DFT results

Within PET-MAD corrected by r2SCAN+rVV10, by classical dynamics at 300 K, Cs₃AgZnGaSb₃ (P6̄) (temperature: 800) is found to have a coefficient of linear thermal expansion (CLTE) at 300 K from MD simulations using a DFT-corrected machine-learning potential of 18.7 ppm/K.